DFT (r2SCAN) run on Ti2CdC MAX phase finished: heat of formation = -0.63 eV/atom
DFT (r2SCAN) run on Ba1 F1 Sb1 Zn1 (P4/nmm) finished: modulus of elasticity in shear = 20 GPa, E-modulus = 52 GPa
HSEsol run on Cd2 Te3 Zn1 (Cc) finished: calculated electronic band gap = 1.70 eV
r²SCAN with independent particles and HSE06's gap run on Al10 O16 Zn1 (R3m) finished: Abbe number V_d = 79.3, difference in optical absorption threshold between polarizations = 0.21 eV, high-frequency dielectric constant ε_∞ in the independent-particle approximation = 2.88, maximum theoretical power conversion efficiency (PCE) of a solar absorber layer 500 nm thick = 0.0 %, absorption coefficient at 589 nm = 0.00 per μm
DFT (r2SCAN) run on Cd4ZnO5 (R3m) finished: λ (r2SCAN, electron doping of 0.1 e/atom) = 0.28, r2SCAN logarithmically averaged phonon energy ħω_log with 0.1 added electrons per atom = 16.5 meV, anisotropic T_c at a doping of 0.1 electrons per atom (r2SCAN) = 0.0 K, r2SCAN superconducting transition temperature at a doping of 0.1 electrons per atom = 0.0 K
DFT (r2SCAN) run on In3 Sn1 (C2/m) finished: heat of formation = 0.06 eV/atom
DFT (r2SCAN) run on B4 V1 W2 (Immm), (110) surface finished: γ_surf = 2.43 J m-2
DFT (r2SCAN) run on LuNbC2 (R-3m) finished: calculated density = 9.68 g cm⁻³, decomposition energy (negative if stable) = -59 meV/atom, E_coh = 7.18 eV/atom, density of states at the Fermi energy = 0.15 per eV per atom
r²SCAN+U, quasi-harmonic to first order run on F6 Mn1 Ni1 (R-3) finished: mean linear thermal expansivity α (r2SCAN+U, T = 300 K) = 19.7 ppm/K, mean Grüneisen coefficient at 300 K using Hubbard-corrected r2SCAN = 0.68, isochoric thermal pressure coefficient γ_V at 300 K from r2SCAN with a Hubbard U correction = 1.93 MPa/K, r2SCAN+U a-axis linear CTE at 300 K = 27.4 ppm/K, b-axis thermal expansion coefficient at 300 K (r2SCAN+U) = 27.4 ppm/K, linear thermal expansion coefficient α_c at 300 K calculated with r²SCAN+U = 4.3 ppm/K
r²SCAN+rVV10 run on Ag1 Al1 S4 Zn2 (I-42m) finished: magnetic moment = 0.00 μB/atom
DFT (r2SCAN) run on Cr1 Ga2 Te4 (P-3m1) finished: heat of formation = -0.40 eV/atom
DFT (r2SCAN) run on Li1 O5 Sc4 (I4/m) finished: heat of formation = -3.18 eV/atom